Computed values

Calculations on AuCu6Pt3 [No. 11] with r2SCAN yield an electrons per atom (filled shells, Pt 5d) of 9.2, a band centre from the Fermi level (filled shells, Pt 5d) of -3.11 eV, an electrons per atom (filled shells, Cu 3d) of 9.8, a band centre from the Fermi level (filled shells, Cu 3d) of -2.47 eV, an electrons per atom (filled shells, Au 5d) of 9.7 and a band centre from the Fermi level (filled shells, Au 5d) of -4.87 eV.
Calculations on RbGdSe2O8 [No. 12] with r2SCAN yield a site moments (Gd) of 6.85 μB.
With r2SCAN, we obtain for AlCuRh14 [No. 123] a net magnetic moment of 0.00 μB/atom.
Calculations on Ba7Ge(BO3)6 [R-3] with r2SCAN yield an electron density of states mass of 0.63 m_e, an effective density of conduction states at 300 K of 1.3e+19 per cm³, a distance to the next conduction band of 1.04 eV, a hole mass of 12 m_e, a hole density of states mass of 16 m_e and an effective density of valence states at 300 K of 1.6e+21 per cm³.
With r2SCAN, we obtain for AlMn6Ta5 [No. 71] a states at the Fermi level of 0.60 per eV per atom.
With r2SCAN, we obtain for Zn3Ni2Ti2 [No. 166] (remark: metallic, and in good metals electrons carry most of the heat) a bulk over shear modulus of 2.94, a longitudinal sound speed of 5.21 km/s, a transverse sound speed of 2.52 km/s, a mean sound speed of 2.83 km/s, a Debye temperature of 352 K and a minimum lattice thermal conductivity of 0.99 W/(m K).
Calculations on NiMg5Y [No. 63] with r2SCAN yield an elastic constant (C44) of 19.4 GPa, an elastic constant (C55) of 55.0 GPa and an elastic constant (C66) of 43.5 GPa.
With r2SCAN, we obtain for Pt5Cr3 [No. 65] (remark: metallic, and in good metals electrons carry most of the heat) a bulk over shear modulus of 1.92, a longitudinal sound speed of 4.74 km/s, a transverse sound speed of 2.63 km/s, a mean sound speed of 2.93 km/s, a Debye temperature of 357 K and a minimum lattice thermal conductivity of 0.93 W/(m K).
Calculations on CuPd4Sc5 [No. 123] with r2SCAN yield an interband ε2 (0.5 eV) of 28, an interband ε2 (0.75 eV) of 15, an interband ε2 (1 eV) of 19, an interband ε2 (1.25 eV) of 11, an interband ε2 (1.5 eV) of 6.9 and an interband ε2 (2 eV) of 4.9.
With HSE06, we obtain for C4H7NO4 (aspartic acid) [No. 4] a calculated band gap of 6.23 eV.
Calculations on Al2Rb2As2O7 [No. 164] with r²SCAN shifted to the HSE06 gap yield a refractive index at 589 nm (across c) of 1.71 and a refractive index at 589 nm (along c) of 1.65.
Calculations on Co3B7O13Br [No. 22] with r²SCAN+U yield a density of 4.07 g/cm³.
Calculations on BiLaO2Br2 [No. 99] with r²SCAN shifted to the HSE06 gap+SOC yield a refractive index at 589 nm (across c) of 2.51 and a refractive index at 589 nm (along c) of 2.34.
With r²SCAN+rVV10, we obtain for Hg2PbRb2Te4 [No. 12] a nearest neighbours (Hg–Te) of 2.76 Å, a nearest neighbours (Pb–Te) of 3.26 Å and a nearest neighbours (Rb–Te) of 3.73 Å.
Calculations on Rh4CoTi5 [No. 123] with r2SCAN yield a formation energy of -0.72 eV/atom.
Calculations on Pb2IBrF2 [No. 99] with r²SCAN+rVV10 yield a hole mass (in the ab plane) of 1.1 m_e and a hole mass (along c) of 0.99 m_e.